First-principles data

- reaction Ru(cymene)(tmm)* → Ru(cymene)* + tmm* on Ru(0001), cymene: p-cymene, tmm: trimethylenemethane: harmonic transition-state theory on rev-vdW-DF2 (remark: this method missed its lab check on barriers; the path may rise further; only an estimate, as no saddle converged) log₁₀ of the forward rate constant kf (s⁻¹) at 200 °C 0.4, log₁₀ of the forward rate constant kf (s⁻¹) at 300 °C 2.6, log₁₀ of the forward rate constant kf (s⁻¹) at 400 °C 4.2, log10 of the reverse reaction rate per site in s⁻¹ at unit coverages and 300 °C -23.2, log10 of the reactive uptake coefficient per gas-surface collision at T = 300 °C -0.2